Simulation summary

formula, symmetry, system, method, result
Sr2Ca2MgCdP4, Cm, "+2% uniaxial strain along [100], other dimensions held", DFT (r2SCAN), average nearest-neighbor distance ⟨d_NN⟩ 2.766 Å; shortest Sr nearest-neighbour distance 3.080 Å; distance from strontium to the furthest atom in its first coordination sphere 3.266 Å
Fe3Pd3Pt2, Pmmm, -, SevenNet-0 (machine-learned potential), lowest zone-centre optic mode frequency (negative when imaginary) -60.44 1/cm